[transition-state theory on r²SCAN+rVV10 with RPBE's prefactor] single Mg adatom at a type-A step edge (square microfacet) of Ni(111) (remark: this method missed its lab check on barriers): interlayer mass-transport rate per path, hopping mechanism, downward, at 25 °C = 1700 s⁻¹, interlayer mass-transport rate per path, hopping mechanism, downward, at 100 °C = 120000 s⁻¹, interlayer mass-transport rate per path, hopping mechanism, downward, at 250 °C = 1.5e+07 s⁻¹, interlayer mass-transport rate per path, hopping mechanism, downward, at 400 °C = 2.2e+08 s⁻¹